Crystal, Space group, Case, Functional, Remark, ⁶⁷Zn isotropic hyperfine interaction A_iso [MHz], b(⁶⁷Zn) (hyperfine convention A∥ = a + 2b) [MHz]
wurtzite zinc oxide, P6_3mc, "arsenic-on-oxygen substitution, charge 0, spin 1/2, about Cs symmetry, nucleus: Zn with 3 O at 1.95 to 1.97 Å and 1 As at 2.33 Å, 2.33 Å from the atom with the most spin, mean of 2 alike", PBEsol on HSE06 geometries, the isotropic part lacks core polarization, 9.57, 4.55